Calculated properties

## amorphous In-Zn-O with In:Zn = 2:1, O atom (bonded to 2 In and 2 Zn; 2.89 Å from the defect) at interstitial H (charge +1; as a hydroxyl; nearest metals Zn at 2.7 Å, In at 2.7 Å, In at 2.9 Å, Zn at 3.0 Å and In at 3.2 Å)
DFT (r2SCAN) results
remark: such values missed their lab check; a learned potential made the glass
¹⁷O quadrupole coupling constant (C_Q): -1.19 MHz
quadrupolar asymmetry parameter η<sub>Q</sub>: 0.66

## TaCp(CO)2 adsorbed on Al-terminated Al3Ta(110)
r2SCAN+rVV10//rev-vdW-DF2 results
remark: the same calculation in rev-vdW-DF2 missed its lab check; some starts fell apart, so it may be short-lived
reaction energy to form it from solid tantalum and gaseous CH<sub>4</sub>, H<sub>2</sub>O and H<sub>2</sub>: 8.39 eV

## gas-phase dissociative electron attachment e⁻ + GaCl2(Me-amd) → GaCl2⁻ + Me-amd, Me-amd: N,N'-dimethylacetamidinato
r2SCAN-D4//ωB97X-D3(BJ) results
remark: not checked against measurements
reaction threshold energy from thermochemistry at 0 K: 0.96 eV

## dissociation of adsorbed CH<sub>3</sub>OH into adsorbed CH<sub>3</sub>O and H on Ru(0001) at an EtCp precoverage of 1.9 nm⁻², 1.59 nm² cell
r2SCAN+rVV10//rev-vdW-DF2 results
remark: the same calculation in rev-vdW-DF2 missed its lab check on clean surfaces' barriers
intrinsic activation energy of the surface step, from the adsorbed reactant: 0.55 eV
transition-state energy relative to the separately adsorbed products: 1.43 eV

## aqueous [In(HP<sub>2</sub>O<sub>7</sub>)(OH)(H<sub>2</sub>O)<sub>3</sub>]⁻ ion, octahedral, singlet, ligand bound by 2 phosphoryl O, protonated at phosphoryl O; ligand, in any protonation state: pyrophosphate
ωB97M-V/SMD//B3LYP-D4 with no outer waters results
lowest Wiberg bond order from In to the ligand's phosphoryl O: 0.35
highest Wiberg bond order from In to the ligand's phosphoryl O: 0.39
In-OH bond order (Wiberg): 0.59
lowest In–OH2 Wiberg bond index: 0.26
WBI_max(In–OH₂): 0.29

## electron-impact ion-pair formation from gas-phase RhCl(NH2) giving Rh(NH2)⁺ and Cl⁻
CCSD(T)//ωB97X-D3(BJ) results
remark: not checked against measurements; a ground state's spin is unsure
reaction threshold energy from thermochemistry at 0 K: 7.48 eV

## zinc-blende ZnSe (F-43m), interstitial H
r2SCAN with HSE06 band edges results
remark: the host's gap may be too narrow
(+1/-1) charge transition level above the VBM: 1.65 eV
(+1/-1) charge transition level below the CBM: 0.77 eV

## vapor-phase conversion of WCl<sub>5</sub> to W(N(CH<sub>3</sub>)<sub>2</sub>)Cl<sub>4</sub> by ligand exchange with SiH<sub>3</sub>N(CH<sub>3</sub>)<sub>2</sub> (byproduct SiH<sub>3</sub>Cl)
r2SCAN-D4//ωB97X-D3(BJ) results
remark: not checked against measurements; strong spin-orbit coupling is left out
ΔH<sub>r</sub>(T = 298 K): -70.6 kJ/mol

## a-SiO<sub>2</sub> (4.1 OH/nm²), reaction O-H* + Hf(MeCp)2Me(OMe) → O-Hf(MeCp)2(OMe)* + CH4 (Hf(MeCp)2Me(OMe) = methoxo(methyl)bis(methylcyclopentadienyl)hafnium) at a full inhibitor layer of butylphosphonic acid (bound by BuPO3H2 + OH* → PC4H10O3* + H2O; 3.4 per nm²), less one molecule per cell,, 1.45 nm² cell, gas at 10 Pa
transition-state theory on ωB97M-V//r2SCAN+rVV10 results
remark: not checked against measurements; a spectator ligand has slipped on or left its metal; one patch of a glass that a learned potential made; the slab has a lower form; with estimated vibrations
log10 of the rate constant from the adsorbed state in s⁻¹ at 250 °C: -3.2

## palladium silicide (Pd<sub>2</sub>Si) (P-62m), unsupported 0.32-nm-thick nanosheet with (11-20) faces, made, 5 atomic layers, unlike faces with the top one Pd-terminated and cut 0.44 Å above the next Pd layer
RPBE on rescaled r2SCAN geometries results
remark: not checked against measurements
formation energy per atom relative to the parent bulk crystal at 0 K: 0.664 eV atom⁻¹
surface excess energy based on nominal area at 0 K: 1.19 J/m²

## Si(100)-(2×1), with one F on each dimer atom, recoil ejection of F from the surface, kick along the outward normal to the F atom, which has 1 F-Si bond to the surface and is outermost, 1.18 nm² cell at 0 K
DFT (r2SCAN) results
fluorine–silicon bond length to the surface before the kick: 1.61 Å
QTAIM charge of the kicked F atom prior to the kick: -0.85 e

## ClF<sub>3</sub> on non-crystalline Al<sub>2</sub>O<sub>3</sub> with 7.2 F per nm², coverage 0.90 per nm², intact
r2SCAN+rVV10 results
remark: partly dissociated, with a bond stretched by over 18%; one small patch, and a learned potential made the glass; the surface is metastable, as it has a lower form; a bond of the surface opens
slab deformation energy: 1.00 eV
ΔE<sub>def</sub> of the adsorbate: 0.79 eV
interaction energy (E<sub>int</sub>) of the distorted fragments, adsorbate and surface: -3.29 eV
E<sub>c</sub>^nl contribution to E<sub>ads</sub>: -0.20 eV
ΔZPE_ads: 0.04 eV
harmonic wavenumber of the highest-frequency adsorbate mode: 738 1/cm

## the gas-phase dissociative ionization e⁻ + ZrCl4(PMe3) → ZrCl4⁺ + PMe3 + 2 e⁻
B2GP-PLYP-D3(BJ)//ωB97X-D3(BJ) results
remark: not checked against measurements
reaction threshold energy from thermochemistry at 0 K: 12.47 eV

## AlH<sub>2</sub>(acac) adsorbed on Al/Co-terminated CoAl(110), acac: acetylacetonate
rev-vdW-DF2 results
remark: this method missed its lab check on binding energies; some starts fell apart, so it may be short-lived
Gibbs free energy change on adsorption (harmonic) at 200 °C and 10 Pa: -2.11 eV
Gibbs free energy change on adsorption (harmonic) at 300 °C and 10 Pa: -1.83 eV
Gibbs free energy change on adsorption (harmonic) at 400 °C and 10 Pa: -1.55 eV

## the gas-phase reaction MgH2 → MgH + H
a collision-limit estimate on PBE0-D3(BJ) results
remark: not checked against measurements
upper-limit estimate of log10(k<sub>∞</sub> / s⁻¹) at T = 200 °C: -13.9
upper-limit estimate of log10(k<sub>∞</sub> / s⁻¹) at T = 300 °C: -8.6
upper-limit estimate of log10(k<sub>∞</sub> / s⁻¹) at T = 400 °C: -4.8

## germanium (Ge), substitutional Al, charge -1
DFT (r2SCAN) results
diagonal element of the isotropic on-site force-constant matrix of Al: 10.9 eV/Å²

## gaseous ZrCl(NH2)2⁻, singlet, anion of: diamidochlorozirconium
r2SCAN-D4//ωB97X-D3(BJ) results
E(triplet) − E(singlet): 0.21 eV

## amorphous In-Ga-Zn oxide (In:Ga:Zn = 1:2:1), In atom (neighbours O at 2.16, 2.20, 2.21, 2.24, 2.32 and 2.34 Å; nearest metal Ga at 3.06 Å; 2.68 Å from the defect) at an O vacancy holding one H (charge 0; as H on metal; the missing O was bonded to 1 In and 2 Ga; nearest metals In at 1.7 Å, Ga at 1.8 Å, In at 2.7 Å, Ga at 2.8 Å and Ga at 3.3 Å)
LAK on r2SCAN geometries results
remark: a learned potential made the glass; it may ionize in a larger cell; this form is never the stable one in HSE06
s-projected atomic spin population (PAW sphere): 0.004 electrons
p-orbital spin population in the atom's PAW sphere: -0.001 electrons
atomic d spin population ρ<sub>d</sub> within the PAW radius: 0.000 electrons

## HfCl<sub>4</sub> adsorbed on OH/H<sub>2</sub>O-terminated GaN(0001), 3 OH and 1 H<sub>2</sub>O per 4 top Ga atoms, coverage 0.95 per nm², intact
RPBE-D3//r2SCAN+rVV10 results
remark: not checked against measurements; the slab has an unscreened polarization field; the surface is metastable, as it has a lower form; a bond of the surface opens
energy of adsorption, negative when adsorption is favorable: -1.44 eV

## molybdenum (Mo), substitutional Cd
DFT (PBEsol) results
remark: this method missed its lab check
relaxation volume: 2.8 Å³
slope of the defect formation energy versus biaxial strain in the (110) plane (tensile positive): -54 meV/%
strain coefficient of the formation energy for uniaxial stress along [100], tension positive: -24 meV/%

## Co at the Σ5 (310)[001] symmetric tilt grain boundary in fcc Cu, substituting for Cu, 1.24 solute atoms per nm²
LDA + Landauer transport results
remark: the same calculation in r2SCAN missed its lab check on pure metals' clean boundaries; the functionals differ widely on the added resistance; what a magnetic solute adds depends strongly on the functional; may not be converged
spin-up specific resistance: 0.313 fΩ m²
spin-down specific resistance: 0.722 fΩ m²

## near-interface Si vacancy in a pseudomorphic Si<sub>0.5</sub>Ge<sub>0.5</sub>/Si(001) heterostructure, 3.5 Å into the Si0.5Ge0.5 from interface 1, at a site bonded to 2 Ge + 2 Si
HISS results
remark: one site in one model; the same calculation in HSE06 missed its lab check
defect effective U parameter centered on charge state -1: 0.28 eV

## Rh(CH<sub>2</sub>CHCH<sub>2</sub>)<sub>3</sub>* → Rh(CH<sub>2</sub>CHCH<sub>2</sub>)<sub>2</sub>* + CH<sub>2</sub>CHCH<sub>2</sub>* on Rh(111) precovered with 10.2 O atoms/nm², 1.57 nm² cell
harmonic transition-state theory on RPBE//rev-vdW-DF2 results
remark: the path may rise further; any barrier to entering the layer is left out; only an estimate, as no saddle converged; may be too fast, as any rise to the separated fragments isn't counted
log10(reaction probability per collision from the gas) at 300 °C, site blocking by the layer ignored: -11.6

## the gas-phase dissociative electron attachment e⁻ + TiCl3(OSiH3) → TiCl2(OSiH3)⁻ + Cl
r2SCAN-D4//ωB97X-D3(BJ) results
remark: not checked against measurements
reaction threshold energy from thermochemistry at 0 K: 2.79 eV

## gas-phase reaction BH2(NiPr2) → BH2(NHiPr) + propene
ωB97M-V//PBE0-D3(BJ) results
remark: not checked against measurements
298 K reaction enthalpy: 68.0 kJ/mol
Δ<sub>r</sub>G (298 K, 1 bar): 11 kJ/mol
Δ<sub>r</sub>G (500 K, 1 bar): -28 kJ/mol
Δ<sub>r</sub>G (700 K, 1 bar): -67 kJ/mol

## TiN(111) ending in a complete oxygen layer at the would-be nitrogen sites, with every third O atom bonded to H, reaction Ru(chd)(CO)3 → Ru(chd)(CO)2* + CO (Ru(chd)(CO)3 = tricarbonyl(1,3-cyclohexadiene)ruthenium), 0.93 nm² cell
RPBE//r2SCAN+rVV10 results
remark: not checked against measurements
reaction energy to the adsorbed products, relative to the separated reactants: 1.89 eV
ΔE, separated reactants → separated products: 1.77 eV
energy required to desorb the gaseous product: -0.12 eV

## tetragonal zirconia, Pt on the Zr site, with the pure elements as reservoirs
r2SCAN with HSE06 band edges results
remark: not checked against measurements
defect formation energy E^f for a mid-gap Fermi level: 10.83 eV
most stable charge state with the Fermi level at midgap: 0.00 e

## tetragonal (P42/nmc) phase of HfO<sub>2</sub> doped with Mg on 6.25% of cation sites, with 3.12% of the O sites vacant for charge compensation, clamped to the polar phase's (111) plane at 0% biaxial strain, in its own lowest orientation, one quasi-random Hf30Mg2O62 cell
r2SCAN+rVV10 results
remark: not checked against measurements; the tetragonal cell is distorted, and is tetragonal only on average
mean optical dielectric constant: 4.62

## Ag_Ta in a-Ru<sub>50</sub>Ta<sub>50</sub>, mean over sites
RPBE on r2SCAN geometries results
remark: not checked against measurements; a learned potential made the glass; only 2 sites gave a value
substitutional defect formation energy (bulk Ag and bulk Ta reservoirs): 1.39 eV

## gas-phase dissociative ionization e⁻ + NiCl2(NMe3) → NiCl2 + NMe3⁺ + 2 e⁻
ωB97M-V//ωB97X-D3(BJ) results
remark: not checked against measurements
reaction threshold energy from thermochemistry at 0 K: 9.11 eV

## B_Al at the 180° (21-30) domain wall in wurtzite AlN, an IDB* with a kink every 2½ cells, whose step moves those kinks, at +2% biaxial strain across the polar axis, charge 0, one defect per 82 Å² of wall
r2SCAN on r2SCAN+rVV10 geometries results
remark: not checked against measurements
migration barrier for the domain-wall step through the defect, easier direction: 0.620 eV
ΔE‡ of the domain-wall step through the defect, harder direction: 0.624 eV
overall energy barrier for the domain wall to pass the defect, easier direction: 0.995 eV
overall energy barrier for the domain wall to pass the defect, harder direction: 0.996 eV
pristine-wall migration barrier for the same area of wall: 0.843 eV

## electron-attachment-induced fragmentation of vapor-phase GeI<sub>2</sub> into GeI⁻ and neutral I
ωB97M-V//ωB97X-D3(BJ) results
remark: not checked against measurements
reaction threshold energy from thermochemistry at 0 K: 1.10 eV